r2SCAN gives Ta3Sb on 6H-SiC(0001) a specific interfacial energy of 1.72 J/m².